Task: estimate the HSE06 result for N-decorated O vacancy near the interface of amorphous HfO2 on amorphous InGa3Zn2O8 (at a depth of 0.2 Å in amorphous HfO2 from interface 1) (remark: one site in one model; includes a wider rearrangement of the stack; a lower structure may be missing; the passivant doesn't stay bonded at the defect; not checked against measurements).
Answer: binding energy with respect to atomic N (positive = exothermic binding) at E_F = E_V of amorphous InGa3Zn2O8 7.68 eV and binding energy E_b referenced to an isolated N atom, positive for a bound state, for the Fermi level at the middle of the amorphous InGa3Zn2O8 band gap 4.82 eV

Task: estimate the PBEsol on HSE06 geometries result for a nearest-neighbor v_O–Li_Zn pair in monoclinic InGaZnO4 (IGZO) [P2/m, No. 10] (Ga and Zn ordered in rows, charge 0, spin 1/2, on the O site with 3 In and 1 Zn at a mean 2.12 Å, about Cs symmetry, nucleus: In with 6 O at 2.14 to 2.21 Å, 5.79 Å from the atom with the most spin) (remark: this charge is never the stable one; the isotropic part lacks core polarization).
Answer: ¹¹⁵In isotropic hyperfine constant 87.2 MHz and b(¹¹⁵In) (A∥ = a + 2b) 0.46 MHz

Task: estimate the r2SCAN on r2SCAN+rVV10 geometries result for a C atom (bonded to 3 H and C; C-C 1.53 Å) of intact adsorbed ZnEt2 on clean Mo(110) (surface coverage 0.89 nm⁻²) (remark: at best metastable, as a reacted form is lower; a charge-transfer final state, so the main line may lie higher).
Answer: final-state Bader charge of C, including the core-hole charge -1.10 e and adsorbate's uptake of Bader electrons in response to core ionisation (overstates the charge transfer) 0.52

Task: estimate the r2SCAN+rVV10 result for SiH3(NiPr2) on clean W(110) (0.88 intact molecules per nm²) (remark: partly dissociated, with a bond stretched by over 18%; at best metastable, as a reacted form is lower in r2SCAN+rVV10).
Answer: energy cost of deforming the surface to its adsorbed geometry 0.17 eV, distortion energy of the adsorbate, E_dist,ads 2.80 eV, interaction energy between the distorted adsorbate and distorted surface -6.66 eV and E_ads,nl (nonlocal dispersion part of the adsorption energy) -0.65 eV

Q: What does B2GP-PLYP-D3(BJ)//ωB97X-D3(BJ) give for the gas-phase ion-pair formation e⁻ + InMe(OSiH3) → InMe⁺ + SiH3O⁻ + e⁻ (remark: not checked against measurements)?
A: The thermodynamic energy threshold E_thr at 0 K is 6.93 eV.

Task: estimate the HSE06 + Boltzmann transport with a constant mean free path result for rhombohedral molybdenum sulfide Mo3S4 [R-3, No. 148] (at the r2SCAN equilibrium geometry) (remark: not checked against measurements).
Answer: transverse orbital magnetoresistance Δρ/ρ at Bλ = 100 T nm (averaged over three axes) 2.6 %, transverse orbital magnetoresistance Δρ/ρ at Bλ = 1000 T nm (averaged over three axes) 70 %, orbital contribution to the longitudinal magnetoresistance at Bλ = 100 T nm, averaged over x, y and z 1.3 % and orbital contribution to the longitudinal magnetoresistance at Bλ = 1000 T nm, averaged over x, y and z 29 %

Q: What does r2SCAN+rVV10//rev-vdW-DF2 give for C2H2 adsorbed on Rh(111) already carrying 4.0 I adatoms per square nanometre (A = 1.01 nm²) (remark: the same calculation in rev-vdW-DF2 missed its lab check on clean surfaces; the slab's lower magnetic state isn't used)?
A: The binding energy to the surface (negative if bound) is -2.47 eV and the ΔE_ads relative to the clean surface (positive = weaker adsorption) is 0.68 eV.

Q: What does ωB97M-V//ωB97X-D3(BJ) give for electron-impact cracking of RuF3 gas to RuF2⁺ + F + 2e⁻ (remark: not checked against measurements)?
A: The thermodynamic energy threshold E_thr at 0 K is 13.48 eV.

Q: What does r2SCAN+rVV10//rev-vdW-DF2 give for the elementary step AlH3F* → AlH3* + F* at the Al/Rh-terminated (110) surface of RhAl (remark: the same calculation in rev-vdW-DF2 missed its lab check)?
A: The activation energy from the adsorbed reactant is 1.25 eV.

Q: What does RPBE give for Ir lattice-matched in-plane to an Rh(111) substrate (remark: the same calculation in r2SCAN+rVV10 missed its lab check on wetting)?
A: The formation energy per atom of monolayer 1 relative to the unstrained bulk metal (negative = wetting) is 0.06 eV, the incremental formation energy per atom of layer 2 vs. unstrained bulk metal is 0.02 eV, the incremental formation energy per atom of layer 3 vs. unstrained bulk metal is 0.00 eV, the change in surface energy on adding the first monolayer, relative to the bulk metal is 0.14 J m⁻², the binding energy per atom of the first monolayer relative to free atoms (positive = bound) is 6.47 eV and the ΔE_bury per atom (first ML beneath one substrate layer) is -0.09 eV.

Task: estimate the r2SCAN+rVV10 result for the etch step *TiF + HF(g) → *TiF-F + H (on 1 OH) (HF splitting its H-F bond; once the site has reacted with 1 HF) on clean anatase TiO2(001) (cell area 1.28 nm²).
Answer: r(Ti-F) at the TS, bond formed 2.59 angstrom, interatomic F-H distance in the activated complex (bond cleaved by the reaction) 0.94 angstrom and minimum possible magnitude of the TS imaginary frequency 75 cm-1

Q: What does PBEsol on HSE06 geometries give for a nearest-neighbor N_O–C_O pair in sapphire (alumina) (charge 0, spin 1/2, about C1 symmetry, nucleus: Al with 5 O at 1.87 to 2.00 Å and 1 C at 2.04 Å, 2.04 Å from the atom with the most spin) (remark: the isotropic part lacks core polarization)?
A: The ²⁷Al isotropic hyperfine coupling constant is 41.6 MHz and the ²⁷Al anisotropic hyperfine constant b (A∥ = a + 2b) is 5.74 MHz.